DFT results

compound & symmetry & system & theory & remark & ²⁹Si isotropic hyperfine coupling constant [MHz] & A_dip(²⁹Si) (A∥ = A_iso + 2A_dip) [MHz] \\
\hline
4H-silicon carbide & - & carbon–magnesium complex (CSi–MgSi), 4H polytype, charge -1, spin 1/2, on the quasi-cubic site of Si and the quasi-cubic site of Si, about C1 symmetry, nucleus: Si with 4 C at 1.87 to 1.92 Å, 4.29 Å from the atom with the most spin & HSE06 & the isotropic part lacks core polarization & -5.23 & -3.33 \\
diamond cubic silicon & - & gold–gallium complex (AuSi–GaSi), charge -1, spin 1/2, about Cs symmetry, nucleus: Si with 4 Si at 2.36 Å, 3.83 Å from the atom with the most spin, mean of 2 alike & DD-PBE0 on HSE06 geometries & the isotropic part lacks core polarization & -25.1 & -4.10 \\
α-quartz SiO2 & P3221 & C on Si's site next to S on O's site, charge +1, spin 1/2, about C1 symmetry, nucleus: Si with 3 O at 1.61 Å and 1 S at 2.09 Å, 2.09 Å from the atom with the most spin & r2SCAN on HSE06 geometries & the isotropic part lacks core polarization & 30.1 & 0.58 \\